First-principles data

| Formula | Case | Functional | Remark | Reaction energy (each species adsorbed separately) [eV] |
|---|---|---|---|---|
| HCl(ads) → Cl(ads) + H(ads) on Mo(110) at 5.3 nm⁻² C precoverage | lateral cell area: 1.12 nm² | r²SCAN+rVV10//rev-vdW-DF2 | not checked against measurements; an adsorbed state may be short-lived; the surface itself rearranges; the layer rearranges into a lower form than its reference; the layer has a lower arrangement that the search missed | -2.69 |